Computed values

According to r2SCAN+rVV10, Pm-3m VIr3(110) on a Cc Cu2GeS3(010) substrate (remark: this method failed a lab check: work of separation) has a W_sep of 3.22 J/m². According to r2SCAN+rVV10, I-42d MgGeAs2(001) on a R3c Ag3AsS3(11-20) substrate has a W_sep of 1.02 J/m², a shortest nearest-neighbour distance across the interface of 2.44 Å and an interface dipole Δ of -0.10 eV. At the r2SCAN+rVV10 level, I4/mmm WSi2(110) on a P6_3mc MgTe(10-10) substrate (remark: this method failed a lab check: work of separation) shows a W_sep of 1.08 J/m². According to r2SCAN+rVV10, P-31m Ta2N(10-10) on I4/mmm TiGa3(112) has a W_sep of 3.68 J/m², a shortest nearest-neighbour distance across the interface of 2.09 Å and a contact potential V_c of 0.12 eV. According to r2SCAN+rVV10, P42/nmc Zn3P2(100) on P63/m Si3N4(10-10) has a W_sep of 1.75 J/m², a shortest nearest-neighbour distance across the interface of 1.95 Å and an interface dipole Δ of -1.04 eV. According to r2SCAN+rVV10, P6_222 NbSi2(10-10) on an Im-3m Ta(110) substrate has a W_sep of 5.08 J/m², a shortest nearest-neighbour distance across the interface of 2.49 Å and a contact potential V_c of -0.19 eV. According to r2SCAN+rVV10, Pmn2_1 Cu2HgSiSe4(110) on a Fm-3m CaO(100) substrate has a W_sep of 0.38 J/m², a shortest nearest-neighbour distance across the interface of 2.34 Å and an interface dipole Δ of 1.21 eV. According to r2SCAN+rVV10, Ia-3d Y3Al5O12(100) on Ibam SiSe2(010) has a W_sep of 0.42 J/m², a shortest nearest-neighbour distance across the interface of 2.51 Å and an interface dipole Δ of 0.56 eV. At the r2SCAN+rVV10 level, Cmcm Gd3NbO7(010) on a Fd-3m Gd2Ti2O7(100) substrate shows a W_sep of 2.47 J/m², a shortest nearest-neighbour distance across the interface of 1.87 Å and an interface dipole Δ of 0.34 eV. According to r2SCAN+rVV10, Fm-3m PbS(111) on a R-3m Sb2Te2Se(0001) substrate has a W_sep of 0.29 J/m², a shortest nearest-neighbour distance across the interface of 3.61 Å and an interface dipole Δ of -0.09 eV. According to r2SCAN+rVV10, I4/mcm Co2B(101) on an I4/m Zr5Te4(110) substrate has a W_sep of 2.20 J/m², a shortest nearest-neighbour distance across the interface of 2.48 Å and a contact potential V_c of 1.12 eV. At the r2SCAN+rVV10 level, the TiN(001)/TiO2(101) (anatase type) interface (remark: this method failed a lab check: a work of adhesion's change between two substrates) shows a W_sep of 1.05 J/m², an interfacial work of adhesion (bounded above by 2γ of the metal) of 1.05 J/m² and an equilibrium wetting angle θ_eq of 114 °.